Calculated properties

[ωB97M-V//r2SCAN+rVV10] α-cristobalite SiO2(101) with an F coverage of 4.9 nm⁻², ligand transfer F* + Si(CH3)3(NMe2) → NMe2* + SiF(CH3)3, which hands NMe2 to a top Si atom (originally bonded to 3 O and 1 F), 1.63 nm² cell (remark: not checked against measurements): adsorption energy before reaction (negative if bound) = -0.64 eV, reaction energy (from the separated reactants to the separated products) = -0.46 eV, reaction energy (from the separated reactants to the adsorbed products, before desorption) = -0.90 eV, desorption energy of the gaseous product = 0.44 eV
[HSE06 (relaxed in HSE06)] V_O in amorphous In-Ga-Zn-O (In:Ga:Zn = 1:1:4 at. ratio), mean over sites, Fermi level at the conduction band minimum, against ½O2 (remark: a learned potential made the glass; not checked against measurements; some of its traps are shallow in r2SCAN, and may ionise in a larger cell): formation energy (charge 0) = 3.52 eV